r²SCAN+rVV10 predicts that Sc/V co-substituted Hf$_{0.5}$Zr$_{0.5}$O$_2$ (monoclinic, P21/c) with cation fractions of 9.38% and 9.38%, respectively (stress-free, one quasi-random Hf13Zr13Sc3V3O64 cell) has an effective number of nearest neighbors of V of 4.5, an average bond length of V of 1.822 angstrom, an effective number of nearest neighbors of O of 3.1 and an average bond length of O of 2.076 angstrom.